DFT results

With r2SCAN, we obtain for Sc10Sb3As3 (P-62m, hexagonal) a net spin magnetic moment including spin–orbit interaction of 2.52 μB per formula unit.